trigonal CoPtFe (No. 156) by GGA-PBEsol → net moment 1.54 μB/atom
LaFe3B4O12 (R32) by rSCAN (remark: not the ground state) → net moment 0.75 μB/atom
tetragonal MnCo4B2Si (No. 140) by GGA-PBE → net moment 0.56 μB/atom
tetragonal VNbO4 (No. 109), AFM, alternating (001) planes by RPBE → net moment 0.00 μB/atom